r2SCAN predicts that Ag5Al2 (C2/c) has a states at the Fermi level per eV per atom of its element (Ag 4d) of 0.052 and a states at the Fermi level per eV per atom of its element (Al 3p) of 0.41.